First-principles data

formula, space group, case, method, remark, mean electron mass [m_e]
Fr4OCl2, I4/mmm, -, r2SCAN+D4, -, 0.36
BSe, P-3m1, "sheet, 3 layers", r2SCAN+D4, -, 0.33
indium aluminum arsenide InAl2As3, "Pmn21, #31", -, DFT-r2SCAN, -, 0.10
HgGa4P4Se, "R3m, #160", -, DFT-PBEsol, -, 0.08
LiNbSO, C2/m, -, DFT-r2SCAN, "doubtful: the cells may differ in a second way, such as a distortion that only some of them made, so their differences needn't come from the stated change", 0.88
FrAgSnCl2F4, "C2, #5", -, DFT-HSE06, -, 0.58
Ba2Ge2AsP3, "C2, #5", -, DFT-PBEsol, doubtful: the gap is so narrow that the bands may be inverted, 0.32
Cs2CuBrCl6, I4/mmm, -, DFT-PBEsol, -, 0.27
BiSb3S2Te4, "Pm, #6", -, rev-vdW-DF2, doubtful: the gap is so narrow that the bands may be inverted, 0.16
BiSbV2O8, "Pnc2, #30", -, DFT-r2SCAN, doubtful: two programs disagree under PBEsol, 1.90
Mg3Se2Te, "Cc, #9", -, HISS, -, 0.21
silver aluminum gallium selenide Ag4Al3GaSe8, "P1, #1", -, DFT-HSE06, -, 0.16
TiGa2F8, C2/m, -, DFT (LDA), doubtful, 2.64
strontium calcium vanadium oxide Sr2CaV2O8, "Cm, #8", -, mBJ, doubtful, 3.28
Zn2MnNbO6, P1, -, DFT-r2SCAN, doubtful, 1.06
Ga3PAs2, "Pm, #6", -, DFT-PBEsol, -, 0.05
YAgTeSe, P2/m, -, DFT-r2SCAN, -, 0.36
indium zirconium iodide In2ZrI6, "R-3, #148", -, rVV10, -, 1.54
tin nickel fluoride Sn2NiF6, "P-3, #147", "atomically thin sheet, 1 layer", DFT-r2SCAN, -, 2.64
CsRb3Li2Sb2, Pm, -, DFT-PBEsol, -, 0.16
Cd8Zn2S2Te5Se3, "C2, #5", -, DFT-PBEsol, -, 0.06
TlO3Br, R3m, -, HSE12, -, 0.64
CsAuTeSe2, "C2/c, #15", -, PBEsol+D3, -, 0.41
spinel MgSc2Se4, Fd-3m, -, DFT-PBEsol, -, 0.43
strontium lead selenide SrPb2Se3, "Immm, #71", -, mBEEF, doubtful, 0.22
Y2CI2, R-3m, "sheet, 2 layers", r2SCAN+D3(BJ), -, 0.36
Be2Zn3SSe4, I-4m2, -, HISS, -, 0.22
NiO2, R-3m, -, HSE12, -, 0.87
HfSe2, C2/m, -, HSE06+D3(BJ), doubtful, 0.37
manganese chromium oxide MnCr2O8, "P-3, #147", "atomically thin sheet, 1 layer", DFT-r2SCAN, -, 2.45
ordered K1.25Na0.75O, "Imm2, #44", -, DFT-r2SCAN, -, 0.40
MgAg2TiS4, I-4, -, DFT (LDA), -, 1.03